DFT results

Q: What does r2SCAN+DMFT on the frontier bands at 600 K give for orthorhombic VYO$_{3}$ in Pnma, #62 (bands: r2scan, kelvin: 600)?
A: The instantaneous local moment along one axis by DMFT on the frontier bands is 1.99 μB.

Task: estimate the r2SCAN+DMFT on the frontier bands at 1100 K result for perovskite TcCaO$_{3}$ (bands: r2scan, kelvin: 1100).
Answer: instantaneous local moment along one axis by DMFT on the frontier bands 2.91 μB